DFT results

At the HSE06 hybrid DFT level, Zn$_{2}$FeV$_{3}$O$_{11}$ (space group P-1, No. 2) shows a formation energy of -2.12 eV/atom. According to r2SCAN+rVV10, Ba$_{2}$CuO$_{3}$ (space group Immm, No. 71) has a formation energy of -2.25 eV/atom. At the r2SCAN meta-GGA level, Sr$_{2}$PdTl$_{3}$ (space group Cm, No. 8) shows a shear modulus of 18 GPa and a Young's modulus of 47 GPa. At the r2SCAN meta-GGA level, RhBe$_{8}$Sn$_{3}$Si$_{4}$As$_{16}$ (space group I-4, No. 82) shows a volume of 20.2 Å³/atom.